Simulation summary

When YScGaN3 (P3m1) is calculated with PBEsol, the hole eff. mass (directional harmonic avg.) is 0.615 m₀, the G_VRH is 79.99 GPa, the VRH Young's modulus is 211.1 GPa, the elastic constant C11 is 347.1 GPa and the elastic constant C12 is 140.1 GPa.
We ran PBE on SiC (silicon carbide) (P3m1) (+2% uniaxial strain along [0001]) and found that its hole eff. mass (directional harmonic avg.) is 0.619 m₀. Experimentally, unstrained SiC (6H, P63mc) has a hole mass of 1 m_e (single overall value).
When MgNi2O3 (P-3m1) (-3% biaxial strain in the (0001) plane) is calculated with r2SCAN (remark: doubtful), the hole eff. mass (directional harmonic avg.) is 1.296 m₀.
We ran PBE+rVV10L on WMoSe2Te2 (P3m1) (-0.5% biaxial strain in the (0001) plane) and found that its hole eff. mass (directional harmonic avg.) is 1.071 m₀.
We ran PBEsol on ordered Na0.25Li0.75H (Pmmm) (+1.5% biaxial strain in the (100) plane, other dimensions held) and found that its hole eff. mass (directional harmonic avg.) is 0.631 m₀, its total energy per atom referenced to zero strain is 0.552 meV atom⁻¹ and its average in-plane stress (tensile positive) is 1.312 GPa.
We ran vdW-DF2 on ordered In0.2Al0.8Sb (R3m) and found that its hole eff. mass (directional harmonic avg.) is 0.153 m₀.
We ran r2SCAN on ordered CdS0.5Se0.5 (Cm) and found that its hole eff. mass (directional harmonic avg.) is 0.350 m₀.
When InLiZnS2 (I-4m2) is calculated with PBEsol, the hole eff. mass (directional harmonic avg.) is 0.492 m₀.